At the PBEsol level, K2PbSe2O8 (No. 166) ((11-20) biaxial strain, ε = -1.6%) shows a lowest zone-centre optic mode frequency (negative when imaginary) of -30.62 cm-1, a mean high-frequency relative permittivity of 3.347 and a long-wavelength index of refraction (isotropic average) of 1.830.
At the PET-MAD-S 1.6 (machine-learned potential) level, Na2AuBr (No. 225) shows a bulk modulus B of 23 GPa.
At the vdW-DF3-opt2 level, Sr3In2SnGe (No. 44) shows an enthalpy of formation of -0.57 eV/atom.
According to PBE0, InAl5N4As2 (No. 146) (+2.4% equibiaxial strain in (0001), other strain components zero) has a calculated Eg (direct) of 2.908 eV.
At the r2SCAN level, Mg6Ga3SiGe2 (No. 5) shows a bulk modulus B of 61 GPa.
At the HSE12s level, HfNi2Si2 (No. 139) shows a lowest zone-centre optic mode frequency (negative when imaginary) of 145.8 cm-1.
At the PET-MAD-S 1.6 (machine-learned potential) level, SrAuZn2Sn (No. 107) shows an enthalpy of formation of -0.48 eV/atom.
According to SevenNet-0 (machine-learned potential), TaNbWMo (P4mm) has a shear modulus (VRH average) of 38.32 GPa, an isotropic Young's modulus in the Voigt–Reuss–Hill (VRH) scheme of 109.1 GPa, a C11 of 296.1 GPa, a C12 of 211.3 GPa, a C13 of 207.2 GPa and a C33 of 297.6 GPa. In the lab, TaNbWMo (Im-3m) shows a Young's modulus of 220 GPa (296 K, from compression stress-strain curve, compression test).